First-principles data

Crystal  Case  Functional  Remark  Bader charge of N (ground state) [e]  Bader charge of N (with the core hole, counting its charge) [e]  Adsorbate's gain of Bader electrons with the core hole (which overstates the charge transfer)
hydroxylated m-HfO2(-111) termination (per nm²: 2.3 terminal OH, 2.3 μ-OH, 2.3 H2O)  N atom (in C4H12NSi; bonded to 2 C and Si, and to Hf of the surface) of the adsorbed product of the step O-H* + SiH2(NEt2)2 → O-SiH2(NEt2)* + HNEt2, surface coverage 0.76 nm⁻²  r2SCAN on r2SCAN+rVV10 geometries  the product may have lower forms  -1.49  -1.31  0.17